Calculations on Rb3CePm2S6 (C2/m) with r2SCAN+rVV10 yield a local magnetic moment on Ce excluding the Pm 4f moments of 0.99 Bohr magnetons.

Calculations on Na4Ce3PmS8 (R-3m) with r2SCAN yield a local magnetic moment on Ce excluding the Pm 4f moments of 0.99 Bohr magnetons.

With r2SCAN, we obtain for PmGdV$_{2}$O$_{8}$ (I$\bar{4}$m2) a local magnetic moment on Gd excluding the Pm 4f moments of 6.89 Bohr magnetons.